Calculated properties

* BiSnTe4 (P-3m1), (01-14)-oriented surface: r²SCAN E_surf 0.3 J/m²
* NaSiN (R3m), (10-11)-oriented surface: r2SCAN+rVV10 (remark: may be polar) E_surf 1.1 J/m²
* K5CuO2(O2) (P212121), (001)-oriented surface: r2SCAN+U (remark: perhaps lowered by a distortion) E_surf 0.2 J/m²
* CoBO3 (R-3c), (10-14)-oriented surface, no spin: r²SCAN E_surf 1.3 J/m²
* alpha-carbon tetrafluoride, (100)-oriented surface: r2SCAN+rVV10 E_surf 0.1 J/m²
* Zr2RhIrGeTe (Pmm2), (001) surface: r²SCAN (remark: may be polar) E_surf 1.6 J/m²
* orthorhombic mercuric oxide, (021)-oriented surface: r2SCAN+D4 E_surf 0.4 J/m²
* half-Heusler ScNiBi (F-43m), (100) surface, no spin: r²SCAN (remark: may be polar) E_surf 1.4 J/m²
* CaBe2Zn9 (I41/amd), (211) surface: r²SCAN E_surf 1.3 J/m²
* ZnIn2SnN4 (Pmn21), (230)-oriented surface: r2SCAN+rVV10 E_surf 1.7 J/m²
* Cs4Rb2Ti2O7 (P21/c), (101) surface: r²SCAN E_surf 0.2 J/m²
* MnFeNi2B3 (Pnma), (102)-oriented surface: r²SCAN E_surf 2.6 J/m²
* Lu2Cu3Zn8Al6 (R-3m), (11-20)-oriented surface: r²SCAN E_surf 1.2 J/m²
* TlTbF4 (P3m1), (02-21) surface: r²SCAN E_surf 0.4 J/m²
* La2SnS5 (Pbam), (010)-oriented surface: r²SCAN E_surf 0.5 J/m²
* La3RuN4S (Pnma), (010) surface: r²SCAN E_surf 0.9 J/m²
* CdInGaSnN4 (Pc), (010)-oriented surface: r2SCAN+rVV10 E_surf 1.7 J/m²
* gamma-sulfur (P2/c), (001)-oriented surface: r2SCAN+rVV10 E_surf 0.1 J/m²
* Pb4La4Ti7O24 (P3), (10-10)-oriented surface: r²SCAN E_surf 1.1 J/m²
* Mg4B6O12S (I-43m), (111)-oriented surface: r²SCAN E_surf 1.4 J/m²
* Rh2Ga9 (I4/m), (211)-oriented surface: r²SCAN (remark: perhaps lowered by a distortion) E_surf 0.5 J/m²
* Sr3PbO4 (Fmm2), (111) surface: r²SCAN (remark: may be polar) E_surf 0.7 J/m²
* TlCu3In6SiTe13 (P1), (011)-oriented surface: r2SCAN+rVV10 (remark: may be polar) E_surf 0.4 J/m²
* cubic zinc telluride, (331)-oriented surface: r2SCAN+rVV10 (remark: may be polar) E_surf 0.6 J/m²; vs observed: ZnTe (F-43m): surface energy 0.56 J/m² ((110) face, fracture energy, fracture experiments)